Simulation summary

Ga<sub>4</sub>AlNP<sub>4</sub> (#160) by r2SCAN+rVV10 -> calculated direct gap E<sub>g</sub>,dir 0.582 eV
ordered LiTa<sub>0.5</sub>Nb<sub>0.5</sub>O<sub>3</sub> (#146), -2.25% equibiaxial strain in (11-20) by HSE06@PBE -> calculated direct gap E<sub>g</sub>,dir 5.573 eV
AlB<sub>7</sub>N<sub>8</sub> (#187) by vdW-DF-cx -> calculated direct gap E<sub>g</sub>,dir 3.228 eV
cinnabar-type HgO, under uniaxial strain of +0.75% in the [1-100] direction by HSE06@PBE -> calculated direct gap E<sub>g</sub>,dir 2.377 eV